At the LC-ωPBE-D3(BJ)/SMD//B3LYP-D4 level, the SiH3-SiH3 + HF reaction in water (Si–Si cleavage, cluster model of Si) (associative pathway, 4 additional explicit waters, etchant concentration 1 mol/L) (remark: this method missed its lab check) shows a Gibbs free energy of the reactant complex relative to the separated reactants at 25 °C of 28.2 kJ mol⁻¹, a Gibbs free energy of the first transition state (Si-F bond formation and 2 H transfers) relative to the separated reactants at 25 °C of 84.5 kJ mol⁻¹, a ΔG(separated reactants → intermediate adduct) at 25 °C of 80.1 kJ mol⁻¹ and a ΔG(separated reactants → product complex) at 25 °C of -44.5 kJ mol⁻¹.
According to PBE0-D3(BJ)/SMD//B3LYP-D4, the aqueous cleavage of the Si-N bond of Si(OH)3-NHSiH3 (a cluster model of silicon nitride) by HF (2 further explicit waters, etchant at 1 mol/L, associative path) (remark: this method missed its lab check) has a Gibbs free energy of the reactant complex relative to the separated reactants at 25 °C of 16.0 kJ mol⁻¹, a Gibbs free energy change at 25 °C from the separated reactants to transition state 1 (Si-F bond-forming step) of 56.6 kJ mol⁻¹, a ΔG(separated reactants → intermediate adduct) at 25 °C of -8.8 kJ mol⁻¹, a G_rel(TS2) at 25 °C (Si–N bond rupture, isolated reactants = 0) of 6.3 kJ mol⁻¹ and a ΔG(separated reactants → product complex) at 25 °C of -36.0 kJ mol⁻¹.
At the PBE0-D3(BJ)/SMD//B3LYP-D4 level, the Si(GeH3)3-H + ClO⁻ reaction (Si-H oxidation in water, cluster model of SiGe) (extra explicit H2O: 3, etchant: 1 mol/L, reaction type: multistep oxidation) (remark: this method missed its lab check) shows a Gibbs free energy of the reactant complex relative to the separated reactants at 25 °C of 31.1 kJ mol⁻¹, a Gibbs free energy change at 25 °C from the separated reactants to transition state 1 (Si-O bond-forming step) of 51.4 kJ mol⁻¹, a ΔG(separated reactants → intermediate adduct) at 25 °C of 47.7 kJ mol⁻¹, a relative Gibbs free energy of transition state 2 vs. separated reactants, H–O bond forming, Si–H and O–Cl bonds breaking, at 25 °C of 79.1 kJ mol⁻¹ and a ΔG(separated reactants → product complex) at 25 °C of -355.9 kJ mol⁻¹.
According to ωB97M-V/SMD//B3LYP-D4, the reaction of the OH⁻ anion with GeH2(SiH3)–SiH3 (model compound for SiGe) that cleaves the Ge–Si linkage in water (explicit solvation by 6 extra waters, 1 molar etchant, direct channel, not via an adduct) (remark: this method missed its lab check) has a Gibbs free energy of the reactant complex relative to the separated reactants at 25 °C of 31.5 kJ mol⁻¹, a ΔG(INT) relative to isolated reactants (bond cleaved, new group on central atom, T = 25 °C) of 104.6 kJ mol⁻¹, a G_rel of the 2nd TS (H transfer, 25 °C, reference: reactants at infinite separation) of 121.0 kJ mol⁻¹ and a ΔG(separated reactants → product complex) at 25 °C of 19.3 kJ mol⁻¹.
At the r²SCAN-D4/SMD//B3LYP-D4 level, the reaction of the OH⁻ anion with Zn(OH)(H2O)2–SeH (model compound for ZnSe) that cleaves the Zn–Se linkage in water (3 more waters included explicitly, 1 mol dm⁻³ etchant, proceeds by hydrolysis) (remark: this method missed its lab check; includes the metal's uptake of water; the metal may hold too few waters) shows a Gibbs free energy of the reactant complex relative to the separated reactants at 25 °C of -39.6 kJ mol⁻¹, a relative free energy of the TS (Zn-O formation and Zn-Se cleavage, separated reactants = 0, 25 °C) of 5.1 kJ mol⁻¹ and a ΔG(separated reactants → product complex) at 25 °C of -3.4 kJ mol⁻¹.
According to ωB97M-V/C-PCM//B3LYP-D4, the aqueous cleavage of the Si-N bond of Si(NH2)(OH)2-N(SiH3)2 (a cluster model of silicon nitride) by HO2⁻ (keeping its O-O bond) (3 further explicit waters, etchant at 1 mol/L, associative path) (remark: this method missed its lab check) has a Gibbs free energy of the reactant complex relative to the separated reactants at 25 °C of -14.7 kJ mol⁻¹, a Gibbs free energy change at 25 °C from the separated reactants to transition state 1 (Si-O bond-forming step) of 37.1 kJ mol⁻¹, a free-energy difference at 25 °C (first intermediate, an adduct, minus separated reactants) of 15.9 kJ mol⁻¹, a G_rel of the 2nd TS (H transfer, 25 °C, reference: reactants at infinite separation) of 33.7 kJ mol⁻¹, a G(INT2, adduct) − G(separated reactants) at 25 °C of 10.7 kJ mol⁻¹ and a ΔG‡ for Si-O bond formation via TS3 measured from the separated reactants at 25 °C of 41.1 kJ mol⁻¹.
According to ωB97M-V/C-PCM//B3LYP-D4, the Si–O bond cleavage of Si(CH2CH2CF3)(CH3)2–OSiH3 by HF in aqueous solution (cluster model of a silylated oxide or low-k dielectric film) (associative pathway, 3 additional explicit waters, etchant concentration 1 mol/L) (remark: this method missed its lab check) has a Gibbs free energy of the reactant complex relative to the separated reactants at 25 °C of 35.5 kJ mol⁻¹, a ΔG(separated reactants → intermediate adduct) at 25 °C of 121.3 kJ mol⁻¹ and a ΔG(separated reactants → product complex) at 25 °C of 29.5 kJ mol⁻¹.
At the LC-ωPBE-D3(BJ)/SMD//B3LYP-D4 level, the aqueous cleavage of the Si-Si bond of Si(OH)-Si at a corner of a ten-atom cage cut from silicon and capped with H, as on a (111) face (a cluster model of silicon) by OH⁻ with N(CH3)4⁺ (3 further explicit waters, etchant at 1 mol/L, its parts already together, direct path with no adduct) (remark: this method missed its lab check) shows a Gibbs free energy of the reactant complex relative to the separated reactants at 25 °C of -23.0 kJ mol⁻¹, a free-energy barrier from the infinitely separated reactants to the first TS at 25 °C (Si–O bond formation, Si–Si bond rupture and H transfer) of 50.8 kJ mol⁻¹, a ΔG(INT) relative to isolated reactants (bond cleaved, new group on central atom, T = 25 °C) of 18.5 kJ mol⁻¹, a G_rel of the 2nd TS (H transfer, 25 °C, reference: reactants at infinite separation) of 28.6 kJ mol⁻¹ and a ΔG(separated reactants → product complex) at 25 °C of -74.5 kJ mol⁻¹.
According to ωB97M-V/C-PCM//B3LYP-D4, H2O2/F⁻ oxidation of the Si-Si bond in the silicon cluster model SiH(SiH3)(OH)-SiH3, in water (multi-step oxidation pathway, 3 extra explicit waters, 1 mol L⁻¹ pre-associated etchant) (remark: this method missed its lab check) has a Gibbs free energy of the reactant complex relative to the separated reactants at 25 °C of 8.3 kJ mol⁻¹, a G(TS1) − G(separated reactants) for Si–O bond formation with H transfer at 25 °C of 60.5 kJ mol⁻¹, a ΔG(separated reactants → intermediate adduct) at 25 °C of 36.4 kJ mol⁻¹, a G(TS2) − G(separated reactants) for Si–O bond making, Si–Si and O–O bond breaking and H transfer at 25 °C of 66.5 kJ mol⁻¹ and a ΔG(separated reactants → product complex) at 25 °C of -514.4 kJ mol⁻¹.
According to PBE0-D3(BJ)/SMD//B3LYP-D4, the silicon nitride wet-etch step in which aqueous HF with HCl breaks the Si-N bond of the model cluster Si(NH2)(OH)2-N(SiH3)2 (explicit solvation by 3 extra waters, 1 molar etchant in preassociated form, associative channel) (remark: this method missed its lab check) has a Gibbs free energy of the reactant complex relative to the separated reactants at 25 °C of -31.4 kJ mol⁻¹, a Gibbs free energy change at 25 °C from the separated reactants to transition state 1 (Si-F bond-forming step) of -5.0 kJ mol⁻¹, a free-energy difference at 25 °C (first intermediate, an adduct, minus separated reactants) of -36.5 kJ mol⁻¹, a G_rel of the 2nd TS (H transfer, 25 °C, reference: reactants at infinite separation) of -16.5 kJ mol⁻¹, a G(INT2, adduct) − G(separated reactants) at 25 °C of -45.1 kJ mol⁻¹ and a Gibbs energy ΔG of the Si–N bond-breaking transition state TS3 at 25 °C referenced to infinitely separated reactants of -34.7 kJ mol⁻¹.
According to PBE0-D3(BJ)/SMD//B3LYP-D4, the wet-etch step in which HF in water breaks the Ti-O bond of the TiO2 cluster model TiF3-OTi(OH)3 (3 added explicit waters, c(etchant) = 1 mol/L, via initial addition of the new group to the metal) (remark: this method missed its lab check; includes the metal's uptake of water; the metal may hold too few waters; forms with a further bridge, which can be much lower, were left out) has a Gibbs free energy of the reactant complex relative to the separated reactants at 25 °C of -21.2 kJ mol⁻¹, a G(TS1) − G(separated reactants) for Ti–F bond formation with H transfer at 25 °C of 10.9 kJ mol⁻¹, a free-energy difference at 25 °C (first intermediate, with the bond intact and a non-water entering group attached to the metal, minus separated reactants) of -48.9 kJ mol⁻¹, a G_rel of the 2nd TS (H transfer, 25 °C, reference: reactants at infinite separation) of -21.8 kJ mol⁻¹, a free energy of intermediate 2, with the bond unbroken and a new non-aqua ligand on the metal centre, relative to the isolated reactants at 25 °C of -24.9 kJ mol⁻¹ and a Gibbs energy ΔG of the Ti–O bond-breaking transition state TS3 at 25 °C referenced to infinitely separated reactants of 1.0 kJ mol⁻¹.
According to LC-ωPBE-D3(BJ)/SMD//B3LYP-D4, the reaction in water of the OH⁻ anion with the silicon nitride model compound Si(OH)3-NHSi(NH2)3 to break the Si–N bond (associative pathway, 3 additional explicit waters, etchant concentration 1 mol/L) (remark: this method missed its lab check) has a Gibbs free energy of the reactant complex relative to the separated reactants at 25 °C of 7.8 kJ mol⁻¹, a Gibbs free energy change at 25 °C from the separated reactants to transition state 1 (Si-O bond-forming step) of 49.7 kJ mol⁻¹, a free-energy difference at 25 °C (first intermediate, an adduct, minus separated reactants) of 29.4 kJ mol⁻¹, a G_rel of the 2nd TS (H transfer, 25 °C, reference: reactants at infinite separation) of 57.1 kJ mol⁻¹, a G(INT2, adduct) − G(separated reactants) at 25 °C of 37.6 kJ mol⁻¹ and a Gibbs free energy change from the isolated reactants to the third transition state (coupled Si-N cleavage and H transfer) at 25 °C of 43.4 kJ mol⁻¹.